DFT results

* Sr8PdGe2 (C2/m): r²SCAN interband ε2 averaged over 800–2500 nm 21
* Sc2Pd9In (P4/mmm): r²SCAN interband ε2 averaged over 800–2500 nm 28
* Y6GeAs2S3 (C2/m): r²SCAN interband ε2 averaged over 800–2500 nm 1.9
* Y3CoGa5 (P-62m): r²SCAN interband ε2 averaged over 800–2500 nm 27
* BaCaRh2Ge2 (P4mm): r2SCAN+rVV10 interband ε2 averaged over 800–2500 nm 22
* Sc6C2OS3 (C2/m): r²SCAN interband ε2 averaged over 800–2500 nm 1.9
* Pd5In (C2/m): r²SCAN interband ε2 averaged over 800–2500 nm 43
* LaZnGa (P6_3/mmc): r²SCAN interband ε2 averaged over 800–2500 nm 32
* CaYNi2Al4 (Amm2): r²SCAN interband ε2 averaged over 800–2500 nm 29
* Ba3Zn2Ga3 (Cmcm): r²SCAN interband ε2 averaged over 800–2500 nm 23
* Rh3Ge (I4/mcm): r²SCAN interband ε2 averaged over 800–2500 nm 60
* CaZn2Al3 (P6/mmm): r²SCAN interband ε2 averaged over 800–2500 nm 40
* NiPt4Zn5 (P4/mmm): r²SCAN interband ε2 averaged over 800–2500 nm 20
* Hf4CuC3 (P6_3/mmc): r²SCAN interband ε2 averaged over 800–2500 nm 32
* BaCuAl2 (R3m): r²SCAN interband ε2 averaged over 800–2500 nm 23
* Sc4CuC2Sb (P-6m2): r²SCAN interband ε2 averaged over 800–2500 nm 21
* Y2RuIrAl (Imm2): r²SCAN interband ε2 averaged over 800–2500 nm 34
* Hf4BCS2 (P2/m): r²SCAN interband ε2 averaged over 800–2500 nm 22
* Hf4Ni15Sn (P4/mmm): r²SCAN interband ε2 averaged over 800–2500 nm 31
* LaYIr2Al (Imm2): r²SCAN interband ε2 averaged over 800–2500 nm 35
* Ta3Mn2Ru (P4/mmm): r²SCAN interband ε2 averaged over 800–2500 nm 25
* CrIr2Pd (R-3m): r²SCAN interband ε2 averaged over 800–2500 nm 65
* SrPdIn2Ge (I4mm): r²SCAN interband ε2 averaged over 800–2500 nm 13
* TiPd5Cu4 (P4/mmm): r²SCAN interband ε2 averaged over 800–2500 nm 47
* Hf4In5Ga2 (P2/m): r²SCAN interband ε2 averaged over 800–2500 nm 35
* Zr6RuO (P-1): r²SCAN interband ε2 averaged over 800–2500 nm 40
* MgPd3Sn (C2/c): r²SCAN interband ε2 averaged over 800–2500 nm 23
* La2ThRe2N6 (I4/mmm): r²SCAN interband ε2 averaged over 800–2500 nm 8.7
* TaMoFe (P4/nmm): r²SCAN interband ε2 averaged over 800–2500 nm 53
* CaSb2P (P4mm): r2SCAN+rVV10 interband ε2 averaged over 800–2500 nm 10
* Ti3VGa2 (P-3m1): r²SCAN interband ε2 averaged over 800–2500 nm 27
* ZrTcSb (I4/mmm): r²SCAN interband ε2 averaged over 800–2500 nm 20